Cs2KGdCl6 [Fm-3m] was studied in r²SCAN+rVV10, where its mean atomic volume equals 34.5 A^3/atom.